Simulation summary

* VWZrN2 in Cc, No. 9: GGA-PBEsol ΔEf -1.0 eV/atom
* AlCuRh2 in P4/mmm, No. 123: LDA (remark: doubtful: it includes the strain energy of another functional's geometry) ΔEf -0.5 eV/atom
* Ni2Fe3 in C2/m, No. 12: GGA-PBEsol ΔEf 0.0 eV/atom
* In3CuLa4 in Pmm2, No. 25: LDA (remark: doubtful: it includes the strain energy of another functional's geometry) ΔEf -0.3 eV/atom
* PbSnSSe in P21/m: GGA-PBEsol ΔEf -0.5 eV/atom
* Al3IrHf3Si2 in P-62m, No. 189: SCAN+rVV10 ΔEf -0.8 eV/atom
* potassium uranate in I4/mmm, No. 139: BLYP (remark: doubtful: it includes the strain energy of another functional's geometry) ΔEf -2.8 eV/atom [measured: formation enthalpy -1921.3 kJ/mol, or -2.8447 eV/atom (298 K)]
* KBaSrO6I in R3: MACE-MPA-0 (machine-learned potential) ΔEf -1.8 eV/atom
* CrAuO2 in P63/mmc, No. 194: LAK (remark: not the ground state) ΔEf -1.7 eV/atom
* CuPt3 in I4/mmm, No. 139: r2SCAN+rVV10 ΔEf -0.1 eV/atom
* AgLuCs2Br6 in Fm-3m, No. 225: HSE06 ΔEf -1.8 eV/atom
* TiMoWC3 in P-6, No. 174: HSE06 ΔEf -0.1 eV/atom
* BiInCdTe in R3m, No. 160: r²SCAN ΔEf -0.3 eV/atom
* PtMo in P21/m, No. 11: GGA-PBEsol ΔEf -0.2 eV/atom
* SnPbZnMgS4 in P2/m, No. 10: r²SCAN ΔEf -0.8 eV/atom
* Al10TiW in P312, No. 149: HSE06 ΔEf -0.2 eV/atom